Computed values

crystal & space group & system & theory & remark & result \\
\hline
rutile CoF$_2$(1 1 0) slab & - & top layer F, then Co$_2$F$_2$ & r²SCAN+U & - & filled surface states above valence top 0.56 eV; empty surface states below conduction bottom 0.48 eV; tensile surface stress averaged over directions 0.8 N/m \\
CuPt-ordered GaInP$_2$ & R3m & antisite phosphorus on the indium sublattice (P$_\text{In}$) & r²SCAN with HSE06 band edges & further charges may be stable & zero phonon line (electron capture at charge +2) 0.87 eV; relaxation energy (electron capture at charge +2) 0.57 eV; mean phonon energy (electron capture at charge +2) 25 meV; lower bound on the Huang Rhys factor (electron capture at charge +2) 23.2; classical barrier to nonradiative capture (electron capture at charge +2) 0.04 eV \\
Al$_3$InP$_4$(1 0 0) slab & P$\bar{4}$3m & top layer Al (out of InAl), then 2 P, from the bulk band edges & HSE06 & - & ionization potential 6.53 eV \\
Cs4B9S9 & P-1 & (001) surface, ending in Cs over S and Cs & r²SCAN & - & surface energy 0.16 J/m² \\